First-principles data

Q: What does HISS give for the (100) facet of tetragonal Pt6IrFe (space group I4/mmm, No. 139) (t_film = 5.8 Å) (remark: doubtful)?
A: The work function φ is 5.33 eV.

Q: What does DFT-r2SCAN give for a (110) film of HfTi2Se (about 10 Å thick (on the ordered crystal's own axes), with Mo for the outermost Ti)?
A: The work function φ is 3.54 eV.

Q: What does DFT-HSE06 give for the (101) facet of tetragonal Ir3Ge (space group I4/mcm, No. 140) (t_film = 4.4 Å)?
A: The work function φ is 5.01 eV.

Task: estimate the DFT-r2SCAN result for the (11-20) facet of trigonal In2NiPt3La2 (space group P3m1, No. 156) (t_film = 9.1 Å).
Answer: work function φ 3.54 eV